{"formula": "MgNiGe", "sg": "Pnma", "xc": "r²SCAN", "rms displacement of Ge along the a axis at 298 K [angstrom]": 0.083, "rms displacement u_rms of Ge along [010] at T = 298 K [angstrom]": 0.074, "rms displacement of Ge along c at 298 K [angstrom]": 0.091}
{"formula": "AlO6Sc3", "sg": "R-3", "xc": "r²SCAN", "maximum phonon frequency [cm⁻¹]": 762, "highest longitudinal-optic mode frequency at the Brillouin zone centre [cm⁻¹]": 762, "DOS-weighted average phonon frequency ω_av [cm⁻¹]": 407, "Debye temperature from the mean phonon frequency [K]": 781, "width of the largest phonon bandgap [cm⁻¹]": 0, "zero-point vibrational energy [meV/atom]": 75.7}